Calculated properties

- gas-phase reaction Si(CH3)3(N(CH3)2) + CH3CH2OH → Si(CH3)3(OCH2CH3) + HN(CH3)2: r2SCAN-D4//ωB97X-D3(BJ) reaction enthalpy at 298 K -53.4 kJ/mol
- gas-phase abstraction from RuH2(PF3)4 by atomic hydrogen to form RuH(PF3)4 and H2: r2SCAN-D4//ωB97X-D3(BJ) (remark: the same calculation in ωB97M-V missed its lab check on transition metals' reaction enthalpies) reaction enthalpy at 298 K -115.7 kJ/mol
- gas-phase abstraction channel Co(tmeda)Cl2 + Cl → Co(CH3N(CH3)CH2CHN(CH3)CH3)Cl2 + HCl, tmeda: tetramethylethylenediamine: r2SCAN-D4//ωB97X-D3(BJ) (remark: the same calculation in ωB97M-V missed its lab check on transition metals' reaction enthalpies; spin-contaminated) reaction enthalpy at 298 K -76.5 kJ/mol
- gas-phase formation of WH2(O)Cl2 and BH2Cl from WH(O)Cl3 and BH3 via ligand exchange: CCSD(T)//ωB97X-D3(BJ) (remark: not checked against measurements) reaction enthalpy at 298 K -30.7 kJ/mol
- protonolysis reaction BCl2CH3(g) + HCl(g) → BCl3(g) + CH4(g): PW6B95-D3(BJ)//ωB97X-D3(BJ) reaction enthalpy at 298 K -64.6 kJ/mol
- bimolecular oxidative-addition reaction between RhCl3(g) and CH3CH2I(g) producing Rh(C2H5)Cl3I(g): PBE0-D3(BJ)//ωB97X-D3(BJ) (remark: the same calculation in ωB97M-V missed its lab check on transition metals' reaction enthalpies; a ground state's spin is unsure; a species has a lower, rearranged form) reaction enthalpy at 298 K -58.5 kJ/mol
- bimolecular oxidative-addition reaction between RhCl(CO)2(g) and SiHCl3(g) producing RhH(SiCl3)Cl(CO)2(g): CCSD(T)//ωB97X-D3(BJ) (remark: the same calculation in ωB97M-V missed its lab check on transition metals' reaction enthalpies) reaction enthalpy at 298 K -96.7 kJ/mol
- the gas-phase oxidative addition Cu(hfac) + CH3CH2I → Cu(C2H5)(hfac)I, hfac: hexafluoroacetylacetonate: PW6B95-D3(BJ)//ωB97X-D3(BJ) (remark: the same calculation in ωB97M-V missed its lab check on transition metals' reaction enthalpies; a species has a lower, rearranged form) reaction enthalpy at 298 K -54.4 kJ/mol
- the gas-phase oxidative addition Rh(C2H4)Cp + GeH4 → RhH(C2H4)(GeH3)Cp: PW6B95-D3(BJ)//ωB97X-D3(BJ) (remark: the same calculation in ωB97M-V missed its lab check on transition metals' reaction enthalpies) reaction enthalpy at 298 K -155.9 kJ/mol
- protonolysis reaction Mo(OH)2Cl3(g) + H2O(g) → Mo(OH)3Cl2(g) + HCl(g): PW6B95-D3(BJ)//ωB97X-D3(BJ) (remark: the same calculation in ωB97M-V missed its lab check on transition metals' reaction enthalpies) reaction enthalpy at 298 K 10.9 kJ/mol
- insertion SiHCl3(g) + GeH2(g) → GeH2ClSiHCl2(g): ωB97M-V//ωB97X-D3(BJ) reaction enthalpy at 298 K -134.3 kJ/mol, Gibbs energy of reaction at 100 °C and 1 bar -81.5 kJ/mol, Gibbs energy of reaction at 200 °C and 1 bar -66.6 kJ/mol, Gibbs energy of reaction at 300 °C and 1 bar -51.7 kJ/mol, Gibbs energy of reaction at 400 °C and 1 bar -36.8 kJ/mol
- the gas-phase protolysis Ta(OH)3I2 + H2O → Ta(OH)4I + HI: PBE0-D3(BJ)//ωB97X-D3(BJ) (remark: the same calculation in ωB97M-V missed its lab check on transition metals' reaction enthalpies) reaction enthalpy at 298 K 0.8 kJ/mol
- the gas-phase abstraction W(CH3)6 + OH → W(CH2)(CH3)5 + H2O: ωB97M-V//ωB97X-D3(BJ) (remark: this method missed its lab check on transition metals' reaction enthalpies; a species has a lower, rearranged form) reaction enthalpy at 298 K -84.2 kJ/mol, Gibbs energy of reaction at 100 °C and 1 bar -95.1 kJ/mol, Gibbs energy of reaction at 200 °C and 1 bar -97.7 kJ/mol, Gibbs energy of reaction at 300 °C and 1 bar -100.3 kJ/mol, Gibbs energy of reaction at 400 °C and 1 bar -102.9 kJ/mol
- protonolysis reaction WOF4(g) + HBr(g) → WOBrF3(g) + HF(g): PBE0-D3(BJ)//ωB97X-D3(BJ) (remark: the same calculation in ωB97M-V missed its lab check on transition metals' reaction enthalpies) reaction enthalpy at 298 K 21.6 kJ/mol